Calculated properties

formula	space group	functional	isotropic aggregate V_P [km s⁻¹]	transverse elastic wave velocity in the polycrystal [km s⁻¹]	θ_D from the mean sound velocity [K]
YLuB2	P-1	GGA-PBEsol	4.595	2.806	359.5